DFT results

- Zn₂Mg₂Se₃S (space group C2): HSE06 hybrid DFT (remark: doubtful: it includes the strain energy of another functional's geometry) energy of mixing from MgZnSe2 and MgZnS2 in the I-42d structure 4.140 meV/atom
- Pd₈Zr (space group I4/mmm): HSE06 hybrid DFT formation energy -0.6 eV/atom
- AlAuSe₂ (space group Pccm): r2SCAN+D3(BJ) formation energy -0.6 eV/atom
- low-pressure Mg₃BN₃, -1.5% biaxial strain in the (0001) plane: r2SCAN meta-GGA energy relative to the unstrained cell 4.098 meV/atom, mean in-plane stress, positive in tension -3.644 GPa
- AlGaNAs (space group Pmn2₁): HSE06 hybrid DFT formation energy -0.6 eV/atom
- Ca₆S₅Te (space group C2/m): r2SCAN meta-GGA (remark: doubtful) mean electron effective mass 0.42 m_e
- TiNb2N (space group P4/nmm): PET-OMat-S (machine-learned potential) bulk modulus 191 GPa
- Zr₃Sc (space group Pmm2), on the lattice of YZr3: DFT-LDA (remark: doubtful: the average over energy may be far from the value at the Fermi level itself, and can even change the other way) density of states within about 0.2 eV of the Fermi level 1.052 states/eV per atom, mean Fermi velocity 2.317 10⁵ m/s